1. Ba$_3$PBi in No. 194: PET-OMat-S+D3(BJ) (machine-learned potential) single-crystal elastic constant C11 39.61 GPa, single-crystal elastic constant C12 14.20 GPa, single-crystal elastic constant C13 11.00 GPa, single-crystal elastic constant C33 30.70 GPa, single-crystal elastic constant C44 -3.34 GPa, largest normal-mode wavenumber at the simulation cell's Brillouin-zone center 272.4 cm^-1
2. MnAlSi in No. 129: PBEsol calculated bandgap 0.0 eV
3. TiVSiGe in Pmmn, 1 + 1 superlattice: r²SCAN mean nearest-neighbour (NN) distance of germanium for a coordination number of 12 2.783 Å
4. FeB-type TiSi in Pnma: CHGNet 0.3.0 (machine-learned potential) volume per atom 15 Å^3/atom
5. Y2Ag2MgSn in P3m1, 2 + 2 superlattice: AM05 D(E) averaged from about 0.4 eV below to about 0.4 eV above E$_F$ 0.732 states/eV per atom
6. Ti2HfSiS8 in Pmmm, 1 + 1 superlattice: PBEsol volume per atom 19 Å^3/atom
7. C15 YIr$_2$: rSCAN D(E) averaged from about 0.4 eV below to about 0.4 eV above E$_F$ 0.648 states/eV per atom
8. TiMoSiGe in P-6m2, 2 + 2 superlattice: PET-OMAD-S (machine-learned potential) single-crystal elastic constant C44 152.8 GPa, Poisson's ratio (Hill) 0.312, longitudinal sound velocity v$_l$ (polycrystalline) 5.870 km s⁻¹, transverse wave speed c$_T$ in a polycrystalline solid 3.069 km s⁻¹, θ$_D$ from elastic constants 412.9 K
9. LiSc in P4/nmm, 4 + 4 superlattice: CHGNet 0.3.0 (machine-learned potential) volume per atom 22 Å^3/atom
10. SnZnSe$_2$, 2D form, bilayer, parallel stacking, Se over Zn: HSE03 (remark: doubtful) IP 6.6 eV
11. InBN$_2$ in No. 156: LDA harmonic average of the effective mass of holes over crystal directions 0.381 mₑ
12. MoTe$_2$, 2D form, bilayer, one layer rotated by 180°, Te at the hollow site: HSE06@PBE calculated bandgap 1.5 eV
13. ordered Cs$_{0.5}$Rb$_{0.5}$O in No. 59, 1:1 superlattice: PBEsol volume per atom 24 Å^3/atom
14. HfZrTi$_2$N$_2$ in No. 4, 2:2 superlattice: PBEsol D(E) averaged from about 0.4 eV below to about 0.4 eV above E$_F$ 0.525 states/eV per atom
15. Ga$_6$As$_4$BiSb in No. 31, 2:2 superlattice: MACE-MPA-0 (machine-learned potential) Hill shear modulus 24.72 GPa, Young's modulus (Voigt–Reuss–Hill average) 63.80 GPa
16. In$_2$AlGaO$_6$ in No. 146, 1:1 superlattice: PBE Hill shear modulus 79.14 GPa, Young's modulus (Voigt–Reuss–Hill average) 204.2 GPa, largest normal-mode wavenumber at the simulation cell's Brillouin-zone center 629.1 cm^-1, Poisson's ratio (Hill) 0.290, longitudinal sound velocity v$_l$ (polycrystalline) 6.492 km s⁻¹, transverse wave speed c$_T$ in a polycrystalline solid 3.529 km s⁻¹
17. Mg$_3$O$_2$S in No. 164: SevenNet-l3i5 (machine-learned potential) Hill shear modulus 55.76 GPa, Young's modulus (Voigt–Reuss–Hill average) 145.1 GPa, single-crystal elastic constant C11 208.4 GPa, single-crystal elastic constant C12 106.7 GPa, single-crystal elastic constant C13 61.28 GPa, single-crystal elastic constant C33 218.6 GPa
18. NbSiC2 in P63mc: PBEsol enthalpy of formation 0.1 eV/atom
19. PbZrO$_3$ in No. 99: PBEsol calculated bandgap 2.1 eV
20. ordered EuS$_{0.5}$Te$_{0.5}$ in No. 123: PET-OMat-S (machine-learned potential) single-crystal elastic constant C44 18.94 GPa, largest normal-mode wavenumber at the simulation cell's Brillouin-zone center 148.7 cm^-1
21. InAlPSb in No. 156: MACE-MPA-0 (machine-learned potential) θ$_D$ from elastic constants 264.6 K
22. MoSSe, 2D form, bilayer, parallel stacking, Se over Mo: r²SCAN calculated bandgap 0.9 eV
23. TiMo$_2$RuCN in No. 44, 1:1 superlattice: rev-vdW-DF2 D(E) averaged from about 0.4 eV below to about 0.4 eV above E$_F$ 0.552 states/eV per atom
24. TaNb$_3$C$_2$N$_2$ in No. 25, 2:2 superlattice: PBE enthalpy of formation -0.8 eV/atom